Calculated properties

tetragonal CsNpO4 (P4/mmm) / DFT (PBE) / mass density 6.04 g/cm^3 / signed distance to the hull of all other phases (positive above) -82 meV per atom / cohesive energy Ec 5.52 eV atom⁻¹
KLuTa2O7 (I-4m2) / r²SCAN, on the structure from HSE06 / optical relative permittivity at the r²SCAN level 4.46
orthorhombic Mn2SiSe4 (Pnma) / r2SCAN meta-GGA / enthalpy of formation -0.76 eV atom⁻¹
MnWICl4 (C2) / r²SCAN+U / enthalpy of formation -1.09 eV atom⁻¹